We ran optB88-vdW//rev-vdW-DF2 on surface-bound O2 on silicon-terminated NiSi2(111) (remark: the same calculation in rev-vdW-DF2 missed its lab check; some starts fell apart, so it may be short-lived) and found that its adsorption energy ΔE_ads (exothermic negative) is -2.05 eV and its formation energy relative to H2O(g) and H2(g) is 2.72 eV.
When substitutional V on the Si site at the (5,3) triple Shockley stacking fault on the (0001) plane in SiC (No. 186) (4H polytype, Zhdanov numbers counted towards the Si face, charge +1, relative to its cubic site in the bulk on the polar fault's lower-energy side) is calculated with HSE06 on r²SCAN geometries (VASP) (remark: not checked against measurements; uncertain by about 0.01 eV from the potential step across the fault), the E_site (cubic stacking, 0.9 Å from the fault midplane toward the anion face) is 0.135 eV, the E_site at d = 1.6 Å from the fault center (cation-face side, hexagonal layer) is 0.174 eV and the E_site (cubic stacking, 3.5 Å from the fault midplane toward the anion face) is 0.071 eV.
We ran CCSD(T)//ωB97X-D3(BJ) on the formation of MoO(SiH2Cl)Cl2 from MoOCl3 and SiH2 via gas-phase insertion (remark: the same calculation in ωB97M-V missed its lab check on transition metals' reaction enthalpies) and found that its H(products) − H(reactants) at 298 K is -257.0 kJ mol⁻¹.
We ran optB88-vdW//rev-vdW-DF2 on cubic TiBr4 (remark: not checked against measurements) and found that its enthalpy of formation at 298 K from solid Ti and Br2 gas at 1 bar (harmonic approximation) is -1.511 eV per atom.
We ran r²SCAN-D4//ωB97X-D3(BJ) on the reaction Si(CF3)4(g) + e⁻ → Si(CF3)3⁺(g, rearranged) + CF3(g) + 2e⁻ (remark: not checked against measurements) and found that its Eth (thermochemical, 0 K) is 9.79 eV.
When the gas-phase dissociative ionization e⁻ + MeCHO → CH3CO + H⁺ + 2 e⁻ (parent molecule: acetaldehyde) is calculated with B2GP-PLYP-D3(BJ)//ωB97X-D3(BJ) (remark: this method's mean absolute error is over its lab check's limit), the Eth (thermochemical, 0 K) is 17.25 eV.
We ran hybrid DFT (HSE06) on HfO2 in the polar orthorhombic Pca2_1 structure with La replacing 3.12% and Al replacing 3.12% of the cations, charge-balanced by vacancies on 1.56% of the O sites (stress-free, one quasi-random Hf30LaAlO63 cell) (remark: not checked against measurements) and found that its mean electronic dielectric constant is 4.38.
We ran r²SCAN on HSE06 geometries on aluminum on the gallium site adjacent to interstitial fluorine in indium gallium zinc oxide (InGaZnO4) (No. 10) (Ga and Zn ordered in rows, charge 0, spin 1/2, about C1 symmetry, nucleus: F with 1 Al at 1.78 Å and 2 Zn at 1.97 to 2.13 Å, part of the defect, 2.18 Å from the atom with the most spin) and found that its net unpaired spin inside the atomic Voronoi polyhedron is 0.046 electrons.
We ran hybrid DFT (HSE06) on phosphorus on the aluminum site in α-Al2O3 (No. 167) (net spin 1 μB at charge -3 and 0 μB at charge -4) (remark: one charge is never the lowest (negative U); an unsure charge correction) and found that its mass-weighted displacement ΔQ between charge states -3 and -4 is 2.92 amu^½ Å and its ΔR_max between charge states -3 and -4 is 0.28 Å.
We ran r²SCAN+rVV10 on the band of the wag of OH2 bonded to Hf (mixed with the rock of OH2 bonded to Hf; bend of OH bonded to two Hf; the lower in wavenumber of 2 such; one mode per cell) on HfO2(-111) (monoclinic, hydroxylated, terminal OH 2.3/nm², bridging OH 2.3/nm², H2O 2.3/nm²) (1.3 nm² cell) (remark: not checked against measurements) and found that its IR intensity per cell from the dynamic dipole normal to the surface is 13 km/mol.
When an Al atom (bonded to C) of gaseous methylaluminium (AlMe) (isolated molecule) is calculated with RPBE ΔSCF on r²SCAN+rVV10 geometries (remark: its lab check passed, but lacked some of these elements), the ΔBE(Al 2p3/2) vs. gas-phase AlCl3 (reference Al bonded to 3 Cl) is -1.59 eV.
We ran ωB97M-V//ωB97X-D3(BJ) on gaseous Fe(C6H6) (name: (benzene)iron) (remark: not checked against measurements; spin-contaminated; a ground state's spin is unsure) and found that its electron affinity (adiabatic) is 0.24 eV.
When the reaction N-H* + SiH2Cl2 → N-SiH2Cl* + HCl (first ligand exchange) on AlN(10-10), with one NH2 on each top Al and one H on each top N (0.93 nm² cell) is calculated with transition-state theory on ωB97M-V//r²SCAN+rVV10 (remark: r2SCAN+rVV10 missed its lab check on barriers; a barrierless path may exist; a higher saddle may lie on the way; the saddle may be that of another motion), the base-10 logarithm of the rate constant (s⁻¹) at 300 °C, with the adsorbed state as the initial state is 2.9 and the base-10 logarithm of the rate constant (s⁻¹) at 400 °C, with the adsorbed state as the initial state is 4.6.
When interstitial Pt in cubic Y2O3 (Ia-3) is calculated with DFT (r2SCAN), the minimum Pt–O interatomic distance in charge state +4 is 2.07 Å, the minimum Pt–O interatomic distance in charge state +3 is 2.09 Å, the minimum Pt–O interatomic distance in charge state +2 is 2.08 Å, the minimum Pt–O interatomic distance in charge state 0 is 1.97 Å, the minimum Pt–Y interatomic distance in charge state -2 is 2.53 Å and the minimum Pt–Y interatomic distance in charge state -3 is 2.49 Å.
When the reaction O-Hf(MeCp)2(OMe)* + O3 → O-Hf(MeCp)(OMe)(MeCpO3)* (oxidant's insertion; following O-H* + Hf(MeCp)2Me(OMe) → O-Hf(MeCp)2(OMe)* + CH4; the grafted Hf is bonded to one O of the surface) on SiO2(101) surface (α-cristobalite) bearing 4.9 OH/nm² as single silanols (1.63 nm² cell) is calculated with RPBE//r²SCAN+rVV10 (remark: not checked against measurements), the ΔE_ads before reaction (negative if bound) is -0.22 eV, the product energy referenced to the separated reactants is -0.34 eV and the reaction energy relative to the separated reactants, product at the best site found is -0.49 eV.
We ran hybrid DFT (HSE06) on the N_O defect in a-In-Zn-O (In/Zn = 1/5) (mean over 4 sites with 4 Zn around the replaced O) (remark: a learned potential made the glass; not checked against measurements, and a related check on crystals missed; a single hole may be bound too weakly) and found that its Ec − ε(+/0) is 0.39 eV, its Ec − ε(0/-) is 0.71 eV, its ε(+/0) − Ev is 1.67 eV and its ε(0/-) − Ev is 1.35 eV.
We ran LAK on r²SCAN geometries on an O atom (of a hydroxyl; neighbours Zn at 1.90 Å (which has 4 O), In at 2.34 Å (4 O); H at 0.971 Å; 0.97 Å from the defect) at interstitial H (charge -1; as a hydroxyl; nearest metals Zn at 2.3 Å, Zn at 2.4 Å, In at 2.7 Å, In at 2.7 Å and In at 3.1 Å) in amorphous In-Ga-Zn oxide (In:Ga:Zn = 5:1:6) (remark: such values missed their lab check; a learned potential made the glass; metals trap two of the electrons, and in HSE06 such forms are almost never as stable as charge +1; includes a lasting rearrangement of the glass; the sign means little, as η is near 1) and found that its C_Q(¹⁷O) is -6.60 MHz and its quadrupolar asymmetry parameter ηQ is 0.89.
When an excess fluorine atom in a-TiSi (mean over cells, without zero-point energy) is calculated with PBEsol on rescaled r²SCAN geometries (remark: not checked against measurements; a site's energy may be too low, if the glass itself settled; a most stable site has a host atom moved to another place, and a lower one may have been missed; a learned potential made the glass), the solution energy E_sol at the lowest-energy site (per atom, referenced to F2 gas) is -2.98 eV.
When gaseous ReO2(OMe) (name: methoxodioxorhenium) is calculated with ωB97X-D3(BJ), the ZPVE is 1.317 eV, the harmonic frequency of the softest vibrational mode is 74 cm⁻¹ and the maximum harmonic vibrational wavenumber is 3166 cm⁻¹.
When the tetragonal (P42/nmc) phase of Hf0.5Zr0.5O2 with cation-site Sc on 6.25% of cation sites and anion-site F on 3.12% of anion sites (stress-free, one quasi-random Hf15Zr15Sc2O62F2 cell) is calculated with DFT (r2SCAN) (remark: the same calculation in r2SCAN+rVV10 missed its lab check), the relative energy with respect to the ferroelectric Pca2_1 phase is 58.7 meV per formula unit.
When gaseous AlMe2(NEtMe)⁻ (doublet, anion of: (ethylmethylamido)dimethylaluminium) is calculated with ωB97X-D3(BJ) (remark: the ion is at best metastable), the Hirshfeld charge on Al is 0.08 e, the Hirshfeld charge per methyl ligand is -0.34 e, the Hirshfeld partial charge on the ethylmethylamino group is -0.40 e, the Hirshfeld Nα − Nβ for the Al atom is 0.72, the Hirshfeld spin population of each methyl group bound to the central atom is 0.09 and the NEtMe spin population (Hirshfeld) is 0.10.
When one impact of a neutral 5 eV F atom on Mo(110) without adsorbates (incident along the normal, aimed at a point 0.1 Å from the highest Mo atom, on a line that passes 0.10 Å from Mo at the top and 1.47 Å from Mo 2.1 Å below the top, slab at 0 K) is calculated with r²SCAN molecular dynamics (remark: not checked against measurements; one trajectory, not a mean), the exit angle of the scattered F from the surface normal is 14 degrees and the scattering angle of reflected F relative to the incident direction is 166 degrees.
We ran RPBE//r²SCAN+rVV10 on the reaction H* + H* → H2(g) (recombinative desorption) at neighbouring atoms of two dimers in one row (Si-H and Si-H) on H-covered Si(001)-2×1 doped with a single Ga atom at the first atom's dimer-partner site (no H on Ga, 2.36 nm² cell) (remark: not checked against measurements) and found that its energy of reaction to the separated products is 2.05 eV, its ΔEr to the adsorbed product state, prior to desorption is 2.06 eV and its ΔE_des of the gaseous product is -0.01 eV.
We ran r²SCAN+rVV10 on polar orthorhombic (Pca21) HfO2 with Si on 6.25% of the cation sites ((111) film at -1% biaxial strain, one quasi-random Hf30Si2O64 cell) and found that its mean Bader charge on Si atoms is 3.31 e, its mean Bader charge on Hf atoms is 2.73 e and its mean Bader charge on O atoms is -1.38 e.